DFT results

DFT (PBEsol) gives Ni2B (space group I4/mcm) a density of states within about 0.2 eV of the Fermi level of 0.608 states/eV per atom.
r²SCAN+rVV10 gives neutral oxygen at an interstitial site (O(i)) in PtTe2 (space group P-3m1) (27-atom simulation cell, Te-rich chemical potentials) (remark: doubtful: it includes the strain energy of another functional's geometry) a formation energy of -0.11 eV.
DFT (r2SCAN) gives B1 InP(001) (13.6 Å thick film) a density of states within about 0.2 eV of the Fermi level of 0.468 states/eV per atom.
vdW-DF-C09 predicts that a 2D slab of 1T-CrTe2 (space group P-3m1) (1 ML) has a net magnetic moment of 0.79 μB per atom.
rVV10 predicts that Hf2S3Se (space group Cm) (remark: doubtful) has a mean electron effective mass of 0.51 electron masses.
Experiment gives SnCaO3 (perovskite type, Pnma) a density of 5.572 g/cm³ (X-ray cell volume). DFT (PBE) gives SnCaO3 (space group I4/mcm) a density of 5.314 g/cm³, a mean distance to the nearest neighbour of 2.143 Å, a lattice constant a of 5.618 Å, a lattice constant c of 8.191 Å and a mean distance from Sn to its 6 nearest neighbours of 2.063 Å.
SCAN gives a neutral arsenic antisite on the antimony site (AsSb) in Al2AsSb (space group R3m) (relative to the pure elements, supercell of 28 atoms) (remark: doubtful: it includes the strain energy of another functional's geometry) a formation energy of -0.72 eV.
HSE06@PBE gives a tin-on-gallium substitution (SnGa) in GaNO4 (space group I-4) (site fraction 1/4) a theoretical gap between filled and empty levels of 1.109 eV, a net spin moment of the cell of 1 μB and a largest spin moment on one atom of 0.238 μB.
vdW-DF2 gives a 2D slab of MoWS3Te (space group Pmn2_1) (2-layer) (remark: doubtful) an electron affinity of 5.55 eV.
DFT (PBE) gives a nitrogen-on-oxygen substitution (NO) (next to 1 Ge) in Hf2GeSiO8 (space group I-4) (x_N = 6.25%) a lattice constant a of 4.834 Å, a lattice constant c of 10.59 Å, a mean distance from the doped site to its nearest neighbour of 1.829 Å and a change in volume per atom of 0.856 %.
HSE06+D3(BJ) gives an arsenic-on-selenium substitution (AsSe) in CdMg2Se2S (space group Cmc2_1) (x_As = 8.33%) a theoretical widest gap near the Fermi level of 1.451 eV, a theoretical gap between filled and empty levels of 1.282 eV, a net spin moment of the cell of 1 μB and a largest spin moment on one atom of 0.328 μB.
WC predicts that Na2SO4-V(001) (12.3 Å thick film) has an electron affinity of 1.80 eV.